Relaxed structures from a DFT study of the gas-phase ligand exchange SiH(CH3)2(N(CH3)2) + AlH3 → SiH2(CH3)(N(CH3)2) + AlH2(CH3)

They can include metastable forms and fragments. Learned potentials proposed many of the starting structures.

The reactants' complex (1 Al, 4 C, 16 H, 1 N and 1 Si atoms, singlet), relaxed in ωB97X-D3(BJ):
23
pbc="F F F"
C -0.237 -0.196 1.94
H -0.947 0.33 2.594
H -0.564 -1.24 1.851
H 0.768 -0.165 2.398
N -0.234 0.444 0.605
C -0.002 1.9 0.749
H 0.053 2.368 -0.242
H 0.934 2.097 1.298
H -0.844 2.352 1.296
Si 1.022 -0.297 -0.463
H 2.3 0.287 0.042
C 0.73 0.203 -2.225
H -0.189 -0.26 -2.615
H 1.58 -0.143 -2.835
H 0.64 1.291 -2.349
C 1.046 -2.142 -0.25
H 1.772 -2.565 -0.963
H 0.057 -2.571 -0.469
H 1.354 -2.448 0.761
Al -2.095 0.216 -0.192
H -2.991 0.57 1.091
H -2.053 -1.327 -0.642
H -2.1 1.294 -1.379
